Simulation summary

harmonic transition-state theory on RPBE//rev-vdW-DF2 predicts that the dissociation of adsorbed SiHI₃ into adsorbed SiI₃ and adsorbed H on the Si-terminated (021) surface of C49-TiSi₂ (indexed with a < c < b) (remark: the reactant is unbound in this method, so this means little) has a log10 of the forward rate constant in s⁻¹ (200 °C) of 11.4, a log10 of the forward rate constant in s⁻¹ (300 °C) of 11.6 and a log10 of the forward rate constant in s⁻¹ (400 °C) of 11.8.
harmonic transition-state theory on optB88-vdW//rev-vdW-DF2 predicts that the dissociation of adsorbed IrF₄ into adsorbed IrF₃ and F on Ir(111) (remark: the same calculation in rev-vdW-DF2 missed its lab check on barriers) has a log10 of the forward rate constant in s⁻¹ (200 °C) of 8.9, a log10 of the forward rate constant in s⁻¹ (300 °C) of 9.5, a log10 of the forward rate constant in s⁻¹ (400 °C) of 9.9 and a log10 of the backward rate constant in s⁻¹ (300 °C, per site at unit coverages) of 4.9.